crystal & system & method & remark & quadrupole coupling C_Q of ¹⁷O [MHz] & field-gradient asymmetry η \\
\hline
a-InGaZnO4 (cooling rate 270 K/ps) & O atom (bonded to 1 In, 1 Ga and 2 Zn; 4.00 Å from the defect) at interstitial H (charge -1; as a hydroxyl; nearest metals Zn at 2.2 Å, Zn at 2.3 Å, In at 2.5 Å, In at 2.6 Å and In at 2.7 Å) & DFT-r2SCAN & such values missed their lab check; a learned potential made the glass; metals trap two of the electrons, and in HSE06 such forms are almost never as stable as charge +1; includes a lasting rearrangement of the glass & 2.07 & 0.69 \\